First-principles data

1. LiF2 (C2/m): r²SCAN, of the electrons alone, at long wavelengths Δn 0.538, refractive index (RI) 1.510
2. KSnP (R3m): the Wannier-Mott model (on r²SCAN's masses and permittivity) Wannier exciton Bohr radius aX 37.3 Å, exciton binding energy in the hydrogenic Wannier model 0.025 eV
3. Y3TcRu2 (P-3m1): r²SCAN E_form -0.08 eV atom⁻¹
4. Li2HgSn (F-43m): r²SCAN V/N 19.3 Å³/atom
5. Ag3O (P-31m): GGA-PBEsol ρ(300 K) 36.8 uOhm cm
6. In5P3S2Br2 (Imm2): r²SCAN+rVV10 m*_DOS,e 0.19 mₑ, electron effective mass in the lightest direction 0.16 mₑ, maximum directional electron effective mass 0.26 mₑ, vertical energy gap from the conduction band edge to the next band up 1.05 eV, m*_DOS,h 1.00 mₑ, smallest principal effective mass of holes 0.17 mₑ
7. Ti5Sn3S (P63/mcm): r²SCAN crystallographic density Dx 6.49 g cm⁻³, E_hull (compound itself excluded from the hull) -32 meV per atom, energy of cohesion 4.72 eV atom⁻¹, density of states at the Fermi energy 0.61 per eV per atom
8. LiMgCd (Cmcm): r²SCAN spectral width of the hyperbolic region 0.00 eV, C*ab 12, lightness in CIE L*a*b* colour space 82, CIE a* -3, b* component in CIE L*a*b* color space -11, minimum plasma frequency over polarization directions 6.35 eV
9. CsSn(CO3)F (P-6m2): GGA-PBE calculated energy gap 2.73 eV
10. Cs2HgO (R3m): r²SCAN+rVV10 E_form -0.85 eV atom⁻¹
11. Ra2CuCd (Pmmm): r²SCAN E_form -0.09 eV atom⁻¹
12. NaLu(SeO4)2 (C2/m): HSE calculated energy gap 5.81 eV
13. LiCaHg (Pnma): r²SCAN net magnetization 0.00 Bohr magnetons per atom
14. Ta2N (P-31m): GGA-PBEsol V/N 13.1 Å³/atom
15. AuScO2 (R-3m): HSE V/N 13.8 Å³/atom
16. Ba3ReN3 (P63/m): r²SCAN+rVV10 E_form -0.88 eV atom⁻¹
17. Li6BeO4 (C2/c): r²SCAN V/N 7.8 Å³/atom
18. Tl4OBr2 (I4/mmm): r²SCAN crystallographic density Dx 6.85 g cm⁻³, E_hull (compound itself excluded from the hull) 141 meV per atom
19. LiBeSb (P63mc): HSE E_form -0.34 eV atom⁻¹
20. magnesium hexafluorotitanate (R-3): an independent-particle absorption spectrum (r²SCAN, shifted to HSE06's gap) refractive-index anisotropy at 589 nm 0.001, refractive index at a wavelength of 589 nm 1.52, calculated energy of the absorption threshold above the fundamental gap 0.02 eV
21. K2LaClF4 (P4/mmm): PBEsol, Reuss's bound at 300 K PBEsol Reuss bulk modulus KR at 300 K 30 GPa
22. YIr3B (Pm-3m): r²SCAN, for the best-conducting or the mean polarisation first plasmon energy Ep (best-conducting or mean polarisation) 14.10 eV
23. Sb4Te3Se3 (Cm): rev-vdW-DF2 V/N 30.7 Å³/atom
24. SrAcCu2Sb2 (P-3m1): r²SCAN calculated energy gap 0.00 eV
25. BaH(BH4) (P63mc): r²SCAN, static, by perturbation theory static Kurtz–Perry coefficient dKP 1.46 pm/V, directional maximum of static d_SHG for like polarizations 3.57 pm/V
26. CsK3Se2 (Pn-3m): r²SCAN+rVV10 static dielectric constant κ 6.3
27. Sc3Fe3SiAs2 (P-62m): r²SCAN crystallographic density Dx 5.71 g cm⁻³, energy of cohesion 4.87 eV atom⁻¹, density of states at the Fermi energy 0.315 per eV per atom
28. YMgPt2 (Fm-3m): r²SCAN calculated energy gap 0.00 eV
29. RbSbB2O6 (Cc): Boltzmann equation in r²SCAN relative coherence contribution to the lattice thermal conductivity at 300 K (BTE, r2SCAN) 18 %, average κL (r2SCAN, 300 K) 1.94 W m-1 K-1, κL,max/κL,min at 300 K (r2SCAN, BTE) 1.73, lattice contribution to the thermal conductivity along the least conducting axis at 300 K, calculated by solving the BTE with the r²SCAN functional 1.55 W m-1 K-1, average phonon linewidth-to-frequency ratio at 300 K from the Boltzmann transport equation with r2SCAN 3.8 %
30. B3AsP2 (R3m): PBE0 calculated Eg (direct) 4.20 eV, crystallographic density Dx 3.83 g cm⁻³
31. CaScS2 (R-3m): r²SCAN intermediate-to-maximum principal plasma frequency ratio 1, average interband ε2 from 800 to 2500 nm 2.6, volume-normalized absorption cross-section of a small spherical particle in water, averaged over λ = 700–1350 nm 28.1 μm² per μm³, volume-normalized absorption cross-section of a small spherical particle in water, averaged over λ = 400–700 nm 15.4 μm² per μm³
32. actinium phosphide (Fm-3m): PBE with spin-orbit coupling GGA-PBE inversion energy Δ_inv (negative for inverted band order) -0.02 eV